Relaxed structures from a DFT study of interstitial C near the interface of Al2O3 on 4H-SiC(0001)

They can include metastable forms and reference structures, such as a clean host or a free molecule. Learned potentials proposed many of the starting structures, and made any amorphous part.

A periodic cell (Al100C151H8O162Si150, charge -1, net moment 1 μB), relaxed in HSE06:
571
Lattice="10.6706 11.0892 0 -11.5242 11.0892 0 0.2194 0.2714 24.2736" pbc="T T T"
C -3.36 11.879 0.141
C 7.738 11.882 0.124
C -0.784 3.077 0.23
C -3.797 3.738 0.217
C -4.624 6.648 0.231
C 0.42 8.202 0.222
C -5.525 9.62 0.199
C 5.573 9.625 0.183
C -1.213 14.162 0.215
C -4.219 14.834 0.225
C -7.251 15.523 0.19
C 3.842 15.523 0.182
C -5.051 17.743 0.235
C -0.003 19.295 0.201
C -2.856 19.999 0.249
C 0.042 0.09 0.284
C -7.686 7.511 0.276
C 3.414 7.513 0.276
C -2.436 8.902 0.263
C -8.526 10.48 0.271
C 2.573 10.474 0.285
C -0.385 11.165 0.3
C -6.358 12.6 0.328
C 4.733 12.599 0.321
C 2.205 2.336 0.374
C 1.277 5.232 0.377
C -1.65 5.971 0.436
C 1.777 13.419 0.373
C 0.847 16.316 0.356
C -2.077 17.062 0.429
Si -2.503 2.514 0.794
Si -6.372 6.186 0.768
Si 4.728 6.186 0.771
Si -4.217 8.392 0.803
Si 6.883 8.398 0.793
Si -5.05 11.346 0.818
Si 6.047 11.348 0.805
Si -2.93 13.603 0.799
Si 5.167 14.352 0.845
Si 0.45 1.835 0.883
Si -3.378 5.44 0.906
Si 1.69 7.01 0.875
Si -7.193 9.204 0.904
Si 3.91 9.203 0.907
Si -10.237 9.896 0.88
Si 0.861 9.889 0.899
Si -2.112 10.67 0.868
Si 8.989 10.676 0.855
Si 0.019 12.919 0.879
Si -5.925 14.353 0.851
Si -3.805 16.534 0.91
Si 1.259 18.097 0.86
Si 2.627 4.05 1.007
Si -1.198 7.691 0.999
Si -8.044 12.157 0.986
Si 3.05 12.154 0.991
Si 2.194 15.138 0.999
Si -0.832 15.819 1.047
Si -1.621 18.784 0.982
Si -0.403 4.733 1.061
C -2.506 2.511 2.724
C -6.372 6.216 2.705
C 4.729 6.217 2.71
C -4.2 8.427 2.722
C 6.899 8.43 2.714
C -5.062 11.374 2.737
C 6.034 11.376 2.724
C -2.932 13.598 2.733
C 5.165 14.348 2.748
C 0.485 1.793 2.777
C -3.374 5.46 2.791
C 1.744 6.958 2.781
C -7.218 9.194 2.779
C 3.883 9.194 2.781
C -10.193 9.915 2.772
C 0.907 9.912 2.788
C -2.084 10.653 2.767
C 9.014 10.657 2.753
C -8.058 12.137 2.83
C 3.036 12.136 2.833
C 0.053 12.878 2.778
C -5.927 14.347 2.758
C 2.178 15.103 2.845
C -3.8 16.55 2.795
C 1.311 18.044 2.769
C -1.652 18.785 2.839
C 2.612 4.016 2.853
C -0.386 4.731 2.89
C -1.224 7.695 2.853
C -0.816 15.816 2.881
Si -1.234 1.291 3.388
Si -2.109 4.222 3.429
Si -5.089 4.985 3.383
Si 3.042 5.749 3.419
Si -2.945 7.191 3.411
Si -5.92 7.937 3.359
Si 5.18 7.937 3.36
Si -8.921 8.679 3.405
Si 2.182 8.68 3.418
Si -0.806 9.428 3.428
Si -3.789 10.149 3.388
Si 7.31 10.151 3.375
Si -6.761 10.898 3.416
Si 4.337 10.9 3.413
Si -9.774 11.635 3.415
Si 1.319 11.635 3.423
Si -1.664 12.377 3.402
Si -4.639 13.105 3.373
Si 6.457 13.106 3.359
Si -7.617 13.866 3.437
Si 3.475 13.867 3.43
Si -2.536 15.31 3.435
Si -5.513 16.074 3.392
Si 2.609 16.837 3.409
Si -3.371 18.282 3.407
Si -1.232 20.518 3.413
Si 0.906 3.499 3.46
Si 0.056 6.468 3.465
Si 0.472 14.585 3.458
Si -0.376 17.554 3.455
C -1.229 1.285 5.286
C 0.912 3.493 5.333
C -2.094 4.229 5.311
C 3.046 5.726 5.31
C 0.059 6.458 5.34
C -2.941 7.194 5.301
C -5.92 7.933 5.271
C 5.176 7.934 5.27
C 2.189 8.673 5.311
C -0.801 9.422 5.315
C -3.788 10.146 5.289
C 7.308 10.147 5.275
C -6.772 10.889 5.302
C 4.324 10.895 5.297
C -9.765 11.627 5.302
C 1.326 11.629 5.31
C -1.661 12.37 5.306
C -4.645 13.102 5.283
C 6.451 13.105 5.264
C -7.622 13.849 5.318
C 3.467 13.852 5.309
C 0.477 14.578 5.334
C -2.523 15.315 5.322
C -5.507 16.069 5.29
C 5.588 16.071 5.279
C 2.612 16.816 5.3
C -0.375 17.542 5.331
C -3.37 18.283 5.299
C 1.758 19.759 5.298
C -1.228 20.512 5.3
Si 0.48 1.765 5.928
Si 2.623 3.995 5.936
Si -0.379 4.725 5.935
Si -3.373 5.468 5.914
Si 4.753 6.215 5.928
Si 1.77 6.948 5.948
Si -1.233 7.693 5.932
Si -4.217 8.426 5.923
Si 6.877 8.427 5.918
Si -7.201 9.161 5.917
Si 3.902 9.168 5.922
Si 0.908 9.902 5.939
Si -2.087 10.643 5.936
Si 9.011 10.649 5.912
Si -5.067 11.377 5.922
Si 6.032 11.381 5.905
Si -8.055 12.119 5.925
Si 3.038 12.123 5.923
Si 0.046 12.853 5.945
Si -2.95 13.594 5.938
Si 8.15 13.594 5.913
Si -5.913 14.343 5.925
Si 5.179 14.343 5.905
Si 2.187 15.085 5.93
Si -0.81 15.812 5.944
Si -3.8 16.558 5.926
Si 4.319 17.303 5.914
Si 1.333 18.037 5.936
Si -1.661 18.783 5.922
Si 0.481 20.99 5.925
C 0.488 1.756 7.807
C 2.626 3.982 7.818
C -0.376 4.717 7.81
C -3.363 5.468 7.792
C 4.76 6.21 7.816
C 1.779 6.93 7.83
C -1.226 7.687 7.811
C -4.213 8.421 7.815
C 6.878 8.425 7.805
C -7.205 9.155 7.81
C 3.905 9.172 7.812
C 0.913 9.887 7.822
C -2.086 10.635 7.829
C 9.012 10.646 7.795
C -5.075 11.366 7.809
C 6.026 11.379 7.786
C -8.053 12.113 7.806
C 3.036 12.121 7.802
C 0.049 12.845 7.83
C -2.955 13.589 7.829
C 8.147 13.591 7.795
C -5.911 14.342 7.813
C 5.179 14.342 7.786
C 2.186 15.077 7.811
C -0.808 15.807 7.824
C -3.788 16.557 7.808
C 4.32 17.297 7.799
C 1.333 18.022 7.815
C -1.657 18.781 7.797
C 0.487 20.975 7.807
Si -0.81 2.981 8.411
Si 1.335 5.196 8.446
Si -1.655 5.963 8.431
Si -4.641 6.692 8.435
Si 0.488 8.152 8.446
Si -8.483 10.393 8.446
Si 7.719 11.865 8.429
Si -6.344 12.614 8.434
Si 4.75 12.614 8.412
Si -9.325 13.345 8.44
Si 1.762 13.353 8.443
Si -1.244 14.075 8.448
Si 6.879 14.842 8.425
Si 3.897 15.568 8.425
Si -2.085 17.061 8.437
Si 3.036 18.52 8.443
Si 0.05 19.247 8.441
Si -2.939 20.01 8.434
Si -0.795 22.204 8.427
Si 3.492 7.452 8.454
Si -2.504 8.904 8.471
Si -5.499 9.639 8.458
Si 5.613 9.663 8.459
Si 2.618 10.398 8.454
Si -0.369 11.109 8.46
Si -3.38 11.857 8.455
Si -4.216 14.85 8.473
Si -7.19 15.571 8.45
Si 0.903 16.299 8.45
Si -5.055 17.786 8.459
C -0.823 2.955 10.278
C 1.328 5.161 10.343
C -1.651 5.958 10.3
C -4.639 6.68 10.312
C 3.508 7.465 10.342
C 0.519 8.114 10.328
C -8.485 10.395 10.348
C 2.618 10.414 10.348
C -3.403 11.84 10.349
C 7.704 11.861 10.324
C -6.346 12.619 10.306
C 4.744 12.627 10.277
C -9.319 13.339 10.345
C 1.76 13.363 10.345
C -1.262 14.06 10.331
C 6.877 14.85 10.325
C -7.191 15.564 10.346
C 3.891 15.562 10.314
C 0.9 16.281 10.348
C -2.067 17.078 10.303
C -5.04 17.782 10.347
C 3.025 18.507 10.336
C 0.061 19.227 10.329
C -2.935 20.019 10.308
C -0.785 22.184 10.308
C -2.496 8.895 10.382
C -5.51 9.614 10.36
C 5.626 9.674 10.356
C -0.36 11.082 10.357
C -4.215 14.869 10.395
Si 0.477 1.741 10.882
Si 2.633 3.967 10.943
Si -0.423 4.678 10.921
Si 4.779 6.214 10.946
Si 1.821 6.875 10.889
Si -2.093 10.633 10.945
Si 9.011 10.646 10.907
Si 3.053 12.149 10.938
Si 0.046 12.836 10.912
Si -2.984 13.573 10.915
Si 8.131 13.58 10.861
Si 5.173 14.338 10.911
Si 2.19 15.084 10.941
Si -0.832 15.811 10.933
Si 4.33 17.285 10.921
Si 0.483 20.939 10.941
Si -3.343 5.485 10.958
Si -1.183 7.655 10.998
Si -4.221 8.383 10.99
Si 6.892 8.422 10.988
Si -7.229 9.131 10.953
Si 3.929 9.213 10.998
Si 0.941 9.827 10.96
Si -5.127 11.346 10.976
Si 5.991 11.408 10.989
Si -8.033 12.122 10.954
Si -5.917 14.33 10.982
Si -3.724 16.615 11.036
Si 1.326 17.987 10.965
Si -1.66 18.798 10.95
H 0.487 1.723 12.357
H 4.757 6.183 12.438
H 0.056 12.818 12.391
H 4.313 17.266 12.411
O -0.644 4.557 12.487
O 2.002 6.738 12.521
O 9.107 10.73 12.536
O 7.986 13.555 12.521
O -0.926 15.82 12.513
O 2.765 3.955 12.618
O -3.253 5.57 12.604
O -4.195 8.222 12.598
O 6.95 8.28 12.582
O -7.392 9.199 12.604
O 3.971 9.451 12.593
O 0.95 9.556 12.578
O -2.084 10.759 12.591
O -5.374 11.323 12.588
O 5.802 11.612 12.632
O -7.912 12.179 12.628
O 3.17 12.296 12.596
O -3.127 13.509 12.569
O -5.965 14.231 12.644
O 5.133 14.279 12.573
O 2.329 15.124 12.618
O 1.423 17.941 12.627
O -1.756 18.976 12.602
O 0.456 20.709 12.579
O -3.466 16.769 12.675
C -1.252 7.63 12.949
Al -3.169 7.152 13.509
Al -6.862 10.768 13.464
Al 4.191 10.954 13.543
Al 3.532 13.983 13.55
Al -1.903 3.928 13.583
O -0.18 7.098 13.645
Al -3.368 18.566 13.562
Al 1.424 8.172 13.662
Al -2.048 12.362 13.724
Al 6.409 13.298 13.655
Al -7.705 13.849 13.681
Al -2.204 15.407 13.657
Al 1.591 19.569 13.676
Al -1.248 20.492 13.693
Al 2.581 5.405 13.842
Al 9.187 12.051 13.791
Al -1.276 9.715 13.948
Al -4.693 13.52 13.861
Al 2.113 16.524 13.932
O -1.276 13.899 14.145
O -0.811 2.564 14.158
O 10.61 11.113 14.357
O -0.727 11.35 14.448
O -3.494 3.661 14.566
O -8.375 10.231 14.585
O 7.567 12.051 14.586
O -3.635 12.153 14.597
O 4.624 12.941 14.589
O -3.816 14.95 14.611
O -2.759 20.025 14.606
O 2.588 7.093 14.709
O 2.728 10.379 14.671
O -9.434 13.002 14.711
O -6.416 12.996 14.69
O 3.496 15.474 14.721
O 2.479 18.189 14.725
O 3.86 4.408 14.759
O 1.144 4.69 14.763
O -2.836 9.41 14.84
O 1.523 12.847 14.838
O 0.071 19.763 14.79
O -1.552 5.139 14.888
O 0.296 9.135 14.887
Al 1.028 11.103 14.919
Al -9.904 11.249 14.886
Al 0.667 2.958 15.014
O -5.87 10.249 14.984
O 0.811 15.706 14.971
Al -0.052 5.963 15.095
Al 0.212 13.958 15.056
O -1.782 16.49 15.057
O 5.145 10.511 15.218
O -3.945 17.988 15.218
O -3.466 6.859 15.252
Al -4.131 10.625 15.285
Al -3.218 5.058 15.706
Al 6.702 11.187 15.795
Al -3.643 16.317 15.754
Al -7.202 9.633 16.043
Al 3.728 9.642 16.035
Al -0.297 16.656 15.994
Al 4.332 12.395 16.24
Al -3.362 19.511 16.201
O 0.674 6.909 16.44
Al -3.09 8.393 16.351
Al -6.597 12.548 16.378
Al -7.149 15.541 16.449
Al 4.021 15.47 16.403
Al 2.635 7.169 16.464
Al 2.458 18.281 16.487
O -0.005 2.562 16.648
O -10.424 10.862 16.599
O -0.628 13.563 16.637
Al -0.007 19.715 16.622
Al 0.269 8.694 16.686
O 0.535 10.834 16.701
O 0.618 17.993 16.694
O 4.397 8.002 16.796
O -8.751 8.944 16.803
O 2.176 8.896 16.836
O 5.825 15.482 16.75
O -5.345 15.619 16.799
O -6.547 8.015 16.864
O 7.384 10.02 16.899
O 6.006 12.506 16.874
O -3.929 9.981 16.954
O -7.489 11.139 16.987
O 3.473 11.107 17.117
O -5.065 12.679 17.091
O 3.66 13.844 17.105
O -1.81 19.537 17.131
O -2.193 5.075 17.248
O -1.495 8.552 17.156
O -7.491 13.924 17.156
O 3.101 5.58 17.268
O -2.676 16.218 17.316
O 2.856 16.63 17.252
Al 0.296 1.106 17.686
Al -0.228 12.185 17.676
Al 6.471 14.047 17.7
O -0.108 15.857 17.662
O -4.281 18.58 17.698
Al -0.999 3.67 17.776
O -3.826 7.395 17.755
Al -9.089 10.537 17.793
Al -4.654 14.204 17.771
Al -1.496 14.726 17.781
Al 1.873 10.52 17.872
Al 5.552 7.791 18.148
O 8.167 13.763 18.133
Al -2.41 6.448 18.34
Al -5.469 7.816 18.266
O -2.988 13.886 18.298
O 0.262 4.697 18.371
O -9.555 12.25 18.388
O 1.43 12.278 18.444
Al 1.455 16.315 18.39
Al -2.907 17.647 18.36
O 9.683 11.145 18.478
Al 1.873 5.196 18.564
O 0.513 9.086 18.634
O -1.494 11.265 18.569
Al 2.893 13.247 18.569
Al -8.165 13.284 18.649
O 0.159 20.176 18.567
Al 7.087 10.288 18.675
Al -4.05 10.412 18.683
O 5.497 9.488 18.861
Al -1.628 20.253 18.932
Al -1.274 9.151 18.995
O -5.574 9.494 18.975
O -0.339 2.335 19.139
O -0.794 13.638 19.177
O 1.993 14.703 19.191
O 2.511 3.61 19.327
O -8.402 10.019 19.316
O -1.333 7.311 19.426
O 2.623 10.045 19.371
Al 8.741 12.479 19.36
O -5.397 14.635 19.423
O 5.75 14.564 19.353
O -1.717 18.391 19.423
O 5.31 6.506 19.519
O 6.955 11.894 19.507
O -6.902 12.293 19.531
O 4.181 12.295 19.49
Al -2.394 12.594 19.452
O -5.736 6.476 19.551
O 8.18 9.325 19.614
O -2.972 9.38 19.622
O -4.167 11.956 19.646
O -2.937 5.49 19.749
Al -6.809 10.488 19.718
Al 4.261 10.47 19.665
O 1.273 17.556 19.68
O 1.749 6.542 19.764
O -3.423 16.683 19.769
Al 1.35 19.554 19.809
Al -4.606 5.135 19.945
Al 1.754 8.467 19.862
Al -5.076 16.284 19.978
Al 1.016 2.929 20.053
Al 0.65 13.926 20.093
Al -5.565 13.166 20.459
Al 5.493 13.154 20.451
O -7.728 8.159 20.612
O 3.399 8.235 20.616
Al -1.675 6.314 20.908
Al -2.105 17.43 20.915
O -0.924 9.74 20.968
O -1.317 20.841 20.96
Al -6.689 6.916 21.074
Al 4.391 6.949 21.07
O -10.011 12.521 21.052
O 1.098 12.475 21.089
O 0.657 4.199 21.21
O -1.9 12.311 21.24
O 9.173 12.269 21.186
O 0.252 15.269 21.17
Al -2.614 9.208 21.406
Al 8.522 9.22 21.401
O 4.502 10.385 21.443
Al 1.065 16.917 21.411
Al 1.477 5.847 21.463
O -6.611 10.338 21.479
Al -0.378 11.383 21.511
Al 10.736 11.415 21.484
O 0.933 20.207 21.506
O 3.412 5.521 21.645
O 1.348 9.108 21.551
O -7.093 13.671 21.64
O 3.993 13.671 21.611
O 2.983 16.582 21.618
O -0.104 6.868 21.747
O -2.843 7.413 21.692
O -0.506 17.955 21.73
O -3.248 18.527 21.729
O -4.645 5.156 21.782
O 6.767 13.435 21.791
O -4.313 13.467 21.826
O -5.077 16.282 21.809
O -5.389 7.889 21.885
O 5.716 7.909 21.867
O -1.862 4.709 22.029
O -3.841 10.383 22.004
O 7.262 10.381 21.968
O -2.278 15.811 22.006
Al -8.09 9.346 22.056
Al 3.014 9.366 22.058
Al 2.581 12.544 22.138
Al -8.546 12.571 22.124
Al 7.831 12.047 22.375
Al -3.276 12.058 22.398
Al -3.444 3.966 22.52
Al -0.036 8.55 22.546
Al -5.358 9.61 22.508
Al 5.742 9.628 22.482
Al -3.867 15.084 22.529
Al -0.443 19.649 22.513
Al -4.219 6.794 22.572
Al -7.583 15.179 22.623
Al 3.506 15.173 22.621
Al -4.646 17.912 22.58
Al -0.272 4.219 22.743
Al -0.69 15.303 22.716
O -7.594 8.06 23.142
O 3.515 8.075 23.142
O -1.765 9.124 23.137
O -8.369 10.988 23.051
O 2.752 10.978 23.063
O -11.168 11.454 23.146
O -2.166 20.256 23.128
O 2.602 2.842 23.2
O 1.202 5.282 23.242
O -0.066 11.371 23.163
O 2.189 13.91 23.197
O 0.786 16.35 23.216
H -6.164 12.869 23.508
H 4.927 12.866 23.501
H -1.374 6.292 23.622
H -1.808 17.376 23.614
